DFT results

crystal; space group; functional; result
tetragonal tantalum tungsten boride Ta2WB2; #127; r2SCAN meta-GGA; "shear modulus 224 GPa; Young's modulus 539 GPa"
hexagonal zinc tungsten molybdenum nitride Zn4W4Mo3N14; #187; HSE06 hybrid DFT; computed band gap 1.17 eV
orthorhombic magnesium tantalum oxide MgTa3O8; #71; r2SCAN meta-GGA; "width of the clear window above the lowest plasmon 0.00 eV; width of the hyperbolic range of photon energy 0.34 eV; chroma C* 8; lightness L* 37; redness a* 1; yellowness b* -8"
GaSe2; I41; r2SCAN meta-GGA; "shear modulus 10 GPa; Young's modulus 25 GPa"